With PET-OMat-S+D3(BJ) (machine-learned potential), we obtain for Si3GeTe4I4 (space group P1) (remark: without LO-TO splitting) a top optical phonon of 464 cm⁻¹.
With r²SCAN, we obtain for Cd9Li (space group P4/mmm) (on the lattice of Ag9Li) (remark: without LO-TO splitting) a top optical phonon of 452 cm⁻¹.
With MACE-MPA-0 (machine-learned potential), we obtain for CdSc3N (space group Pm-3m) (remark: without LO-TO splitting) a top optical phonon of 367 cm⁻¹.
Calculations on Ga3BNAs3 (space group Cm) with GGA-PBEsol (remark: without LO-TO splitting) yield a top optical phonon of 814 cm⁻¹.
With PET-OMat-S (machine-learned potential), we obtain for Ni2Ir (space group P-6m2) (remark: without LO-TO splitting) a top optical phonon of 274 cm⁻¹.
Calculations on Cu2InAlS4 (space group I-42m) (-3% uniaxial strain along [001]) with r²SCAN (remark: without LO-TO splitting) yield a top optical phonon of 450 cm⁻¹.
Calculations on Cd3HgSe2STe (space group Cm) with GGA-PBEsol (remark: without LO-TO splitting) yield a top optical phonon of 252 cm⁻¹.
Calculations on Ba4Cu (space group Pm-3m) (on the lattice of Ba4Pt) with vdW-DF-C09 (remark: without LO-TO splitting) yield a top optical phonon of 147 cm⁻¹.
With r²SCAN, we obtain for BeZn3Se2STe (space group Cm) (remark: without LO-TO splitting) a top optical phonon of 470 cm⁻¹.
Calculations on Ga2AlAsSb2 (space group P3m1) (+0.75% uniaxial strain along [0001]) with r²SCAN (remark: without LO-TO splitting) yield a top optical phonon of 329 cm⁻¹.
With GGA-PBEsol, we obtain for Al2In2PAsSb2 (space group Fmm2) (-1% uniaxial strain along [100]) (remark: without LO-TO splitting) a top optical phonon of 369 cm⁻¹.
With GGA-PBEsol, we obtain for Ba2GaNbO6 (space group Fm-3m) (-1.5% biaxial strain in the (111) plane) (remark: without LO-TO splitting) a top optical phonon of 791 cm⁻¹.